| crystal | symmetry | method | result |
|---|---|---|---|
| Cl4HIn4O6Tl | Cmc2_1, orthorhombic | optB86b-vdW | formation energy per atom -1.38 eV per atom |
| B3Ca4EuO10 | Cm, monoclinic | r²SCAN | ρ_calc 3.71 g/cm³; energy relative to competing phases 0 meV atom⁻¹; atomization energy per atom 6.33 eV per atom |
| BiLaO6Ti | P312, trigonal | r²SCAN+rVV10 | formation energy per atom -2.58 eV per atom |
| GeSi7 | I-42m, tetragonal | r²SCAN | ρ_calc 2.74 g/cm³; energy relative to competing phases 3 meV atom⁻¹; atomization energy per atom 4.57 eV per atom |
| GeZr (010) surface | Cmcm, orthorhombic | r²SCAN | surface energy σ 1.18 J m-2 |
| In2NTi2 | R-3m, rhombohedral | r²SCAN | ρ_calc 6.86 g/cm³; atomization energy per atom 4.72 eV per atom; electronic DOS g(EF) 0.556 per eV per atom |
| Ru4S7Se | Pm, monoclinic | the study of doping limits (r²SCAN, against HSE06's band edges) | n-type doping limit below the CBM -0.75 eV; p-type Fermi-level pinning energy above the valence-band maximum -0.32 eV |
| Ge2N4PoTeZr12 | Pmm2, orthorhombic | r²SCAN | compression modulus 145 GPa |